DFT results

compound	system	functional	remark	log K for binding at 25 °C
[Ru(C<sub>3</sub>H<sub>4</sub>N<sub>2</sub>)(H<sub>2</sub>O)<sub>5</sub>]²⁺(aq) + C<sub>3</sub>H<sub>4</sub>N<sub>2</sub>(aq) ⇌ [Ru(C<sub>3</sub>H<sub>4</sub>N<sub>2</sub>)<sub>2</sub>(H<sub>2</sub>O)<sub>4</sub>]²⁺(aq) + H<sub>2</sub>O	ligand, in any protonation state: pyrazole	LC-ωPBE-D3(BJ)/SMD//B3LYP-D4 with no outer waters	the same calculation in ωB97M-V/SMD missed its lab check; the method's mean absolute error on like measurements is 10.4 log units	8.7